Calculated properties

rock-salt burnt lime (space group Fm-3m, no. 225), -1.5% uniaxial strain parallel to [110]
functional: PET-OMat-S+D3(BJ) (machine-learned potential)
E_strained − E_unstrained: 1.789 meV atom⁻¹
uniaxial stress (tension positive): -2.758 GPa